formula  space group  case  method  remark  result
tetragonal CeNi₂Si₂  #139  -  DFT (r2SCAN)  -  enthalpy of formation -0.81 eV atom⁻¹
tetragonal spinel cobalt manganite  -  (001) surface plane  r²SCAN+U  may be polar  γ_surf 1.23 J/m²
rhombohedral Y₃O  #167  -  DFT (r2SCAN)  -  bulk modulus K 71 GPa
Hg3BeS4  I-42m  -  hybrid DFT (HSE06)  -  calculated energy gap 1.38 eV
Na15Ba12WAs16  P1  -  hybrid DFT (HSE06)  -  calculated energy gap 0.47 eV
B2 YIn  #221  -  r²SCAN+rVV10  -  bulk modulus K 64 GPa
trigonal Y₃Mg₂Cd  #164  -  DFT (r2SCAN)  -  bulk modulus K 49 GPa
tetragonal CuIn₂AsTe₂  #119  -  DFT (r2SCAN)  -  enthalpy of formation -0.38 eV atom⁻¹
monoclinic ZrTaS₄  #10  -  r²SCAN+D4  -  magnetization M 0.00 μB per atom
orthorhombic Sc₃HfSi₈  #25  (013) surface plane  DFT (LDA)  -  γ_surf 1.69 J/m²
monoclinic Sm₂Mo₂C₃  #12  -  DFT (r2SCAN)  -  enthalpy of formation -0.37 eV atom⁻¹
triclinic Li₃Cu₈  #2  (-211) surface plane  DFT (r2SCAN)  -  γ_surf 1.23 J/m²